We ran HISS on interstitial O near the interface of nitrided SiO2 on Si(110) (1.9 Å into the Si from interface 1, bonded to 2 Si at charge 0, Fermi level at the VBM of Si, against O2 molecules) (remark: one site in one model; not checked against measurements) and found that its formation energy (charge 0) is -2.97 eV.

We ran rev-vdW-DF2 on Al(CH3)2Cl2 on the Al/Cu-terminated η2-CuAl(001) surface, with a the longest and b the shortest cell axis (remark: this method missed its lab check; some starts fell apart, so it may be short-lived) and found that its formation energy (against Al(s), CH4(g), HCl(g) and H2(g)) is -3.05 eV.

We ran hybrid DFT (HSE06) on O interstitial in an amorphous In-Ga mixed oxide (In:Ga = 1:1 by moles of metal) (at a site where it rests at charge 0 as a peroxide ion, with O bonded to Ga at 1.89 Å, In at 2.21 Å, and O bonded to In at 2.15 Å, Ga at 2.27 Å, In at 2.37 Å, Fermi level at the conduction band minimum, against ½O2) (remark: a learned potential made the glass; not checked against measurements, and a related check on crystals missed; a single hole may be bound too weakly; one site in one model) and found that its formation energy (charge -1) is 0.25 eV.

We ran HSE06+D3(BJ) on near-interface V_O, amorphous Al2O3 on 1L WSe2 (3-coordinate site (bonded to Al) in a-Al2O3, 2.1 Å away from interface 2, electron chemical potential at the single-layer WSe2 VBM, O2 molecules as reservoir) (remark: one site in one model; not checked against measurements) and found that its formation energy (charge +1) is 7.42 eV and its formation energy (charge 0) is 7.02 eV.

We ran rev-vdW-DF2 on the cyclo[C(CH2O)CHCHCHCH] surface species on rhodium (100) (remark: this method missed its lab check) and found that its formation energy (against H2O(g), CH4(g) and H2(g)) is 4.34 eV.

We ran HISS on interstitial O in amorphous In-Zn oxide (In:Zn = 1:1) (at a site where it rests at charge 0 as a peroxide ion, with O bonded to In at 2.19 Å, In at 2.23 Å, In at 2.30 Å, and O bonded to Zn at 1.99 Å, In at 2.27 Å, Fermi level at the conduction band minimum, against ½O2) (remark: a learned potential made the glass; not checked against measurements, and a related check on crystals missed; one site in one model; includes a lasting rearrangement of the glass) and found that its formation energy (charge -2) is -1.68 eV.

We ran HISS on a silicon vacancy (V_Si) in the vicinity of the Si(001)-Al2O3 interface (0.4 Å into the Si from interface 2, the lower (001) face of Si against Al2O3, at a site bonded to 2 O + 2 Si, Fermi level at the VBM of Si, against Si) (remark: one site in one model; includes a wider rearrangement of the stack; not checked against measurements) and found that its formation energy (charge -2) is 5.40 eV.

We ran HISS on Hf on Si's site near the interface of monoclinic HfO2(001) on amorphous SiO2 (1.6 Å into the amorphous SiO2 from interface 2, at a site bonded to 4 O, Fermi level at the VBM of monoclinic HfO2, against hcp Hf and Si) (remark: one site in one model; includes a wider rearrangement of the stack; a hybrid's energy for a metal is a doubtful reference; not checked against measurements) and found that its formation energy (charge -1) is 6.38 eV.

When F interstitial in an amorphous Ga-Zn mixed oxide (Ga:Zn = 1:5 by moles of metal) (site where it relaxes to a fluoride ion in the -1 charge state, d(F–Ga) = 2.00 Å, d(F–Zn) = 2.04, 2.30 Å, EF = EC, μ_F = ½E(F2)) is calculated with HSE06 (relaxed in HSE06) (remark: a learned potential made the glass; not checked against measurements; one site in one model), the formation energy (charge -1) is -3.67 eV.

When Pt(C2H4)F5* on Pt(111) is calculated with r²SCAN+rVV10//rev-vdW-DF2 (remark: the same calculation in rev-vdW-DF2 missed its lab check; some starts fell apart, so it may be short-lived), the formation energy (against Pt(s), CH4(g), HF(g) and H2(g)) is 5.23 eV.

When HCO adsorbed on Ru(0001) precovered with 2,3-dimethylbutadiene at 1.3 molecules per nm² (1.59 nm² cell, dmbd: 2,3-dimethylbutadiene) is calculated with RPBE//rev-vdW-DF2 (remark: the same calculation in rev-vdW-DF2 missed its lab check on clean surfaces; an adsorbed state may be short-lived), the formation energy (against CH4(g), H2O(g) and H2(g)) is 1.93 eV.

We ran optB88-vdW//rev-vdW-DF2 on cyclo[CH(SiI)CHCHCHCH] in the adsorbed state on the (210) facet of HfSi terminated by silicon (Miller indices for b < c < a) (remark: the same calculation in rev-vdW-DF2 missed its lab check; some starts fell apart, so it may be short-lived) and found that its formation energy (against HI(g), SiH4(g), CH4(g) and H2(g)) is 3.14 eV.

When near-interfacial B_i defect in an a-Al2O3/a-InGaZn4O7 stack (1.2 Å into the amorphous InGaZn4O7 from interface 1, bonded to 3 O at charge +3, bonded to 3 O at charge +1, Fermi level at the VBM of amorphous InGaZn4O7, against α-rhombohedral B) is calculated with DFT (r2SCAN) (remark: one site in one model; not converged with the cell's size; its depth differs with its charge; not checked against measurements), the formation energy (charge +3) is -6.16 eV and the formation energy (charge +2) is -2.40 eV.

When Al on Ga's site near the interface of pseudomorphic Al0.25Ga0.75N on GaN(0001) (1.0 Å into the GaN from interface 1, the Ga face, (0001), of GaN against Al0.25Ga0.75N, at a site bonded to 4 N, Fermi level at the VBM of GaN, against fcc Al and α-Ga) is calculated with DFT (r2SCAN) (remark: one site in one model; not checked against measurements), the formation energy (charge 0) is -1.92 eV.

When Hf(CH3OH)(MeCp)2(NH) adsorbed on Hf/N-terminated HfN(100) is calculated with optB88-vdW//rev-vdW-DF2 (remark: the same calculation in rev-vdW-DF2 missed its lab check; a pose with a barely broken bond is lower; some starts fell apart, so it may be short-lived), the formation energy (against Hf(s), CH4(g), H2O(g), NH3(g) and H2(g)) is 8.72 eV.

We ran HISS on an N vacancy near the interface of SiO2 on the polar faces of GaN (0.7 Å into the GaN from interface 2, the N face, (000-1), of GaN against SiO2, at a site bonded to 3 Ga + 1 Si, Fermi level at the VBM of GaN, against N2 molecules) (remark: one site in one model; the defect moves or rebonds away from this site; includes a wider rearrangement of the stack; not checked against measurements) and found that its formation energy (charge +3) is -3.14 eV.

When SiI3 adsorbed on Ni-terminated δ-Ni2Si(100) (axes b < a < c) precovered with 13.4 Si per nm² (1.05 nm² cell) is calculated with optB88-vdW//rev-vdW-DF2 (remark: the same calculation in rev-vdW-DF2 missed its lab check on clean surfaces; the surface itself rearranges), the formation energy (against HI(g), SiH4(g) and H2(g)) is -3.66 eV.

We ran HSE06 (relaxed in HSE06) on interstitial F in amorphous In-Ga-Zn oxide (In:Ga:Zn = 2:3:1) (at a site where it rests at charge -1 as a fluoride ion, with F bonded to In at 2.12 Å, In at 2.17 Å, Fermi level at the conduction band minimum, against ½F2) (remark: a learned potential made the glass; not checked against measurements; one site in one model; includes a lasting rearrangement of the glass; the glass itself moved as HSE06 relaxed it) and found that its formation energy (charge -1) is -2.73 eV.

When interstitial O near the interface of orthorhombic Hf0.5Zr0.5O2(100) on amorphous Al2O3 (0.6 Å into the orthorhombic Hf0.5Zr0.5O2 from interface 1, bonded to 1 Hf + 1 O + 1 Zr at charge 0, bonded to 2 Al + 1 Hf + 1 Zr at charge -2, Fermi level at the VBM of orthorhombic Hf0.5Zr0.5O2, against O2 molecules) is calculated with DFT (r2SCAN) (remark: one site in one model; the defect moves or rebonds away from this site; its depth differs with its charge; not checked against measurements), the formation energy (charge -2) is 4.29 eV.

When SiH3SiH2SiH2 adsorbed on Si-terminated NbSi2(10-12) precovered with 5.2 I per nm² (surface cell area 1.53 nm²) is calculated with optB88-vdW//rev-vdW-DF2 (remark: the same calculation in rev-vdW-DF2 missed its lab check on clean surfaces; the layer rearranges into a higher form than its reference, and a lower one may exist), the formation energy (against SiH4(g) and H2(g)) is -0.81 eV.

When CH3C(CH3)NC(CH3)N* on Al/Ni-terminated NiAl(110) precovered with 12.8 Al*/nm² (surface cell area 0.94 nm²) is calculated with rev-vdW-DF2 (remark: this method missed its lab check on clean surfaces), the formation energy (against CH4(g), NH3(g) and H2(g)) is 3.80 eV and the change in adsorption energy from the clean surface (positive if weaker) is -0.60 eV.

When a W vacancy near the interface of amorphous HfO2 on monolayer WSe2 (3.2 Å into the monolayer WSe2 from interface 1, at a site bonded to 6 Se, Fermi level at the VBM of monolayer WSe2, against bcc W) is calculated with HSE06+D3(BJ) (remark: one site in one model; the carrier is trapped on other atoms nearby; not converged with the cell's size; a broken-symmetry spin state; a hybrid's energy for a metal is a doubtful reference; not checked against measurements), the formation energy (charge -4) is 9.09 eV.

When HCOO on the (110) surface of molybdenum precovered with 2.7 N(CH3)2 species per nm² (surface cell area 1.12 nm²) is calculated with optB88-vdW//rev-vdW-DF2 (remark: the same calculation in rev-vdW-DF2 missed its lab check on clean surfaces), the formation energy (against H2O(g), CH4(g) and H2(g)) is -0.39 eV and the change in adsorption energy from the clean surface (positive if weaker) is -0.13 eV.

We ran rev-vdW-DF2 on Ru(acac) adsorbed on Al/Ru-terminated RuAl(110) (acac: acetylacetonate) (remark: this method missed its lab check) and found that its formation energy (against Ru(s), CH4(g), H2O(g) and H2(g)) is 4.94 eV.